wurtzite AlN [P63mc, hexagonal], vacancy–Sc defect pair (Va_{N}–Sc_{Al}), charge +2, spin 1/2, about Cs symmetry, nucleus: Sc with 3 N at 2.01 to 2.06 Å, part of the defect and with the most spin by r2SCAN on HSE06 geometries (remark: not checked against measurements) => e²qQ/h of ⁴⁵Sc -29.2 MHz
HfO2 [Pca21, orthorhombic], Sc–Mg defect pair (Sc_{Hf}–Mg_{Hf}), charge 0, spin 1/2, about C1 symmetry, nucleus: Sc with 6 O at 2.02 to 2.26 Å, part of the defect, 4.17 Å from the atom with the most spin by r2SCAN on HSE06 geometries (remark: not checked against measurements; a lower, rearranged state exists; the electron may be partly the host's own; the sign means little, as η is near 1) => e²qQ/h of ⁴⁵Sc -18.3 MHz
ordered Hf0.5Zr0.5O2 [Pc, monoclinic], Y–Sc defect pair (Y_{Hf}–Sc_{Hf}), polar orthorhombic phase, Hf and Zr in alternate (001) planes, charge -1, spin 1/2, about C1 symmetry, nucleus: Sc with 7 O at 2.05 to 2.32 Å, part of the defect, 2.05 Å from the atom with the most spin by HSE06 hybrid DFT (remark: not checked against measurements; this charge is never the stable one) => e²qQ/h of ⁴⁵Sc 17.7 MHz, asymmetry parameter η 0.71
monoclinic ZrO2 [P21/c], C on O's site next to Sc on Zr's site, charge 0, spin 1/2, on the O site with 3 Zr at a mean 2.09 Å, about C1 symmetry, nucleus: Sc with 6 O at 2.07 to 2.26 Å and 1 C at 2.30 Å, part of the defect, 2.3 Å from the atom with the most spin by DD-PBE0 on HSE06 geometries (remark: not checked against measurements; this charge is never the stable one) => e²qQ/h of ⁴⁵Sc 16.4 MHz